Simulation summary

At the ωB97M-V/C-PCM//B3LYP-D4 level, the aqueous cleavage of the In-O bond of In(OH)2(H2O)-OZn(OH)(H2O)2 (a cluster model of an oxide of In, Ga, Zn or Sn, such as IGZO or ITO) by HF2⁻ (with 3 extra explicit water molecules and 1 M etchant, route where the new group first attaches to the metal) (remark: this method missed its lab check; includes the metal's uptake of water; the metal may hold too few waters; forms with a further bridge, which can be much lower, were left out) shows a free-energy change from the separated reactants to the third intermediate at 25 °C (scissile bond intact, incoming non-water group coordinated to the metal) of -38.9 kJ/mol, a ΔG(isolated reactants → In–O cleavage TS4) at 25 °C of -34.7 kJ/mol and a Gibbs energy ΔG of the post-reactive complex relative to the reactants at infinite separation (25 °C) of -37.3 kJ/mol.
At the r²SCAN + a Boltzmann size-effect model level, Li2PtIn in F-43m ((110) top surface, current in that plane and perpendicular to [1-10], single crystal with fully diffuse surfaces) (remark: not checked against measurements; its bulk resistivity comes from a calculation that missed its lab check) shows a ρ(295 K) of a square wire, w = h = 5 nm of 30.9 μΩ·cm, a ρ(295 K) of a square wire, w = h = 10 nm of 19.6 μΩ·cm and a ρ(295 K) of a square wire, w = h = 20 nm of 13.9 μΩ·cm.
At the harmonic transition-state theory on RPBE//rev-vdW-DF2 level, the reaction NO* → N* + O* on Sc/Si-terminated ScSi(010) (axes c < a < b) shows a base-10 logarithm of the forward reaction rate constant in s⁻¹ at 200 °C of 12.9, a base-10 logarithm of the forward reaction rate constant in s⁻¹ at 300 °C of 12.9 and a base-10 logarithm of the forward reaction rate constant in s⁻¹ at 400 °C of 12.9.
According to r2SCAN meta-GGA, t-phase Hf0.5Zr0.5O2 (space group P42/nmc) with 6.25 cation% Si (in-plane lattice fixed to the polar phase's (001) plane at -3% biaxial strain, most stable orientation of this phase, one Hf15Zr15Si2O64 special quasirandom structure) (remark: the same calculation in r2SCAN+rVV10 missed its lab check; the tetragonal cell is distorted, and is tetragonal only on average) has a relative energy with respect to the ferroelectric Pca2_1 film of -51.3 meV per formula unit.
At the r2SCAN meta-GGA level, a Zn atom (bonded to 4 O; 2.04 Å from the defect) at an O vacancy (charge +2; the missing O was bonded to 4 Zn; nearest metals Zn at 2.0 Å, Zn at 2.1 Å, Zn at 2.2 Å, Zn at 2.8 Å and Zn at 3.3 Å) in In-Ga-Zn oxide (amorphous, 1:1:4 metal atomic ratio) (remark: such values missed their lab check; a learned potential made the glass) shows a ⁶⁷Zn NMR quadrupolar coupling parameter C_Q of -13.9 MHz and an asymmetry parameter of the nuclear quadrupole interaction of 0.81.
At the ωB97M-V//ωB97X-D3(BJ) level, ScBr(NH2)⁺ formation from gas-phase ScBr2(NH2) (e⁻ + ScBr2(NH2) → ScBr(NH2)⁺ + Br + 2e⁻) (remark: not checked against measurements) shows a thermochemical threshold at 0 K of 10.98 eV.
According to r2SCAN meta-GGA, In-doped wurtzite Al0.83Sc0.17N with In on 8.33% of cation sites (zero stress, single Al36Sc8In4N48 SQS, lowest-energy unconstrained switching path found, 48 f.u. reversed) (remark: not checked against measurements) has a polarisation switching barrier of 77.7 meV per formula unit.
According to r2SCAN meta-GGA, La-doped wurtzite GaN with La on 8.33% of cation sites ((0001) film, in-plane biaxial strain -3%, a single quasi-random Ga44La4N48 configuration) (remark: the same calculation in r2SCAN+rVV10 missed its lab check) has an in-plane optical dielectric constant (perpendicular to c) of 5.63 and an extraordinary component of the high-frequency dielectric tensor, E ∥ c of 6.02.
According to r²SCAN+rVV10, a single W-for-N substitution at an inner site of unsupported monolayer WSi2N4 (remark: such values missed their lab check) has a (−1/−2) defect level above the top of the valence band of 2.79 eV, a (−1/−2) defect level below the bottom of the conduction band of -0.55 eV and an ε(-1/-2) − E_vac of -2.43 eV.
According to ωB97M-V//ωB97X-D3(BJ), gaseous Ga(vinyl)3 (name: trivinylgallium) has an E(cation, optimized) − E(cation, neutral geometry) of -0.93 eV.
At the r²SCAN+rVV10 level, substrate-free 1L 2H-WS2 with one Al adatom shows a ground-state charge for electron chemical potential at midgap of 1 e.
According to HSE06 hybrid DFT, C on O's site in rutile SnO2 in P42/mnm (remark: the host's gap may be too narrow) has a (+4/+3) defect level above the top of the valence band of 2.05 eV and a (+4/+3) defect level below the bottom of the conduction band of 0.81 eV.
At the r²SCAN+rVV10 level, Ruddlesden-Popper Sr5Ti4O13 ((001) film at -0.5% biaxial strain, space group Ccce) (remark: not checked against measurements) shows an ECN of Ti of 6, a maximum titanium offset with respect to its site in the ideal structure of 0.05 Å and a maximum oxygen offset with respect to its site in the ideal structure of 0.15 Å.
According to ωB97M-V/SMD//B3LYP-D4, the intermediate in the aqueous oxidation of the Ge-H bond of GeH(SiH3)(OH)-H (a cluster model of SiGe) by HO2⁻ (3 further explicit waters, etchant at 1 mol/L, multistep oxidation; at this point: adduct) has a Ge–H(leaving group) Wiberg bond index of 0.92, an intrinsic atomic orbital partial charge on the central germanium atom of 0.64 e and an IAO charge on the leaving H of -0.12 e.
At the r²SCAN-D4//rev-vdW-DF2 level, the sublimation 1/6 Al6(C3H7N)6H6(s) → AlC3H8N(g) (C3H7N has SMILES CC(C)[N-2]) (molecular crystal, space group P-1, Z = 4 in the primitive cell) (remark: the same calculation in rev-vdW-DF2 missed its lab check on differences between like compounds) shows an electronic energy change on sublimation (no vibrational terms) of 545.5 kJ/mol and an enthalpy of sublimation at 298 K, estimated as the static sublimation energy minus 2RT of 540.6 kJ/mol.
At the rev-vdW-DF2 level, the reaction MoOBr4* → MoOBr3* + Br* on Mo/Si-terminated tetragonal MoSi2(110) (remark: the barrier may be too low, as DFT didn't follow the whole path) shows a Mo–Br distance in the transition state, breaking bond of 3.73 Å, an abs(ν_imag) at the TS, rigid slab of 40 cm⁻¹, a q_Bader(ads) at the TS of -1.30 e and a ZPE difference between transition state and initial state of 0.00 eV.
At the r²SCAN+rVV10 level, the reaction AsH3(g) + H* → AsH2* + H2(g) (exchange with a surface group; the molecule's H atom bonds to the surface group's H atom, and the rest of the molecule stays on the surface) at a surface P atom on H:InP(001)-2×2 (a single H on every dimer, surface cell of 1.39 nm²) (remark: not checked against measurements) shows an adsorption energy before reaction (negative if bound) of -0.35 eV, a ΔE_rxn from the separated reactants to the separated products of 0.39 eV, an energy of the adsorbed products relative to the separated reactants, before desorption of 0.31 eV and an E_des of the gaseous product of 0.08 eV.
According to r²SCAN-D4/SMD//B3LYP-D4 with 12 explicit outer waters, the aqueous half-reaction [TiO(H2O)5]²⁺ + H⁺ + e⁻ ⇌ [Ti(OH)(H2O)5]²⁺ (remark: the method's mean absolute error on like measurements is 0.30 V) has a standard reduction potential E° versus the standard hydrogen electrode of -0.30 V.
According to HSE06-D3//r²SCAN+rVV10, tricarbonyl(1,3-cyclohexadiene)ruthenium adsorbed on amorphous HfO2 with 6.7 OH per nm² (coverage 0.84 per nm², intact) (remark: not checked against measurements; one small patch, and a learned potential made the glass) has an Ead (negative values indicate attraction to the surface) of -1.26 eV.
At the ωB97X-D3(BJ) level, gaseous FeS2⁺ (quartet, rearranged, cation of: iron disulfide) shows a shortest Fe–S interatomic distance of 2.242 Å and an angle S-Fe-S of 52 °.
At the rev-vdW-DF2 level, substitutional Sb on one Al site 2.3 Å below the Al-terminated θ-CuAl2(001) surface shows a Sb z-coordinate relative to the top atoms of the clean slab (positive towards vacuum) of -2.16 Å, an off-centre displacement of the antimony atom of 0.16 Å, a Sb–Cu nearest-neighbour distance of 2.67 Å, a Sb–Al nearest-neighbour distance of 2.77 Å, a q_Bader(Sb) of -0.53 e and a maximum host-atom displacement of 0.41 Å.
At the PBEsol on r²SCAN+rVV10 geometries level, a shorted capacitor of wurtzite Al0.67Sc0.33N (0001) between Al-ended RuAl(001) electrodes (8 cation planes thick, ordered alloy with zigzag chains of the rarer cation, CsCl-type RuAl strained to fit the film, abrupt single-domain model) (remark: the same calculation in HSE06 missed its lab check; the electrode is strained by up to 5.5%) shows an electron barrier height for polarization directed away from the interface of 0.54 eV, an electron SBH at the interface on the head side of the polarization vector of 0.61 eV, a depth of the valence-band maximum below the electrode Fermi level (P away from the interface) of 2.27 eV and a Φp (P pointing toward the interface) of 2.21 eV.
According to rev-vdW-DF2, the band of the umbrella of CH3 bonded to Si (12 modes per cell) on trimethylsilylated α-cristobalite SiO2(101) (2.4 OSiMe3/nm², 2.4 OH/nm²) (in-plane cell area of 1.6 nm²) (remark: such values missed their lab check in r2SCAN+rVV10; one of several forms of this termination) has a harmonic freq. (intensity-weighted avg.) of 1236 cm⁻¹.
At the HISS + transition-state theory with a kT/h prefactor level, an As dangling bond with one As, one Ga and one In back-bond near the Al2O3/As-terminated In0.5Ga0.5As(001) interface (1.4 Å into the In0.5Ga0.5As from interface 2, the lower As-terminated (001) face of In0.5Ga0.5As against Al2O3, total charge 0, reaction: As• + NH3 → As-NH2 + H) (remark: one path at one site in one model; the bonds that change differ from those named; the released atom ends up bonded, not free; the products have a lower arrangement; not checked against measurements) shows a base-10 logarithm of the reverse rate constant (s⁻¹) including zero-point energy at 125 °C of 7.2 and a base-10 logarithm of the reverse rate constant (s⁻¹) including zero-point energy at 400 °C of 9.7.